DFT results

Calculations on Zr₂Ru₃Si₄ in C2/c, no. 15 with r²SCAN yield a net magnetic moment μ of 0.00 μ_B/atom.
Calculations on Ca₃₂Ti₇MoN₃₂ in P1, no. 1 with r2SCANh (remark: the magnetic order is undecided) yield a net magnetic moment μ of 0.03 μ_B/atom.
Calculations on SrPt₄As₆ in C2/c, no. 15 with r2SCAN+rVV10 yield a net magnetic moment μ of 0.00 μ_B/atom.
Calculations on FeCu₂Al₄ in I4/mmm, no. 139 with r²SCAN yield a net magnetic moment μ of 0.00 μ_B/atom.
Calculations on Ba₂Mg₅Pb₃ in Ibam, no. 72 with r²SCAN yield a net magnetic moment μ of 0.00 μ_B/atom.
Calculations on Sm5In2Te2 in Cmce with r2SCAN+rVV10 (remark: 4f moments left out) yield a net magnetic moment μ of 0.33 μ_B/atom.
Calculations on YNi₅ in P6/mmm, no. 191 with r²SCAN yield a net magnetic moment μ of 0.32 μ_B/atom.
With r2SCAN+rVV10, we obtain for NaGe₂N₃ in Cmc2₁, no. 36 a net magnetic moment μ of 0.00 μ_B/atom.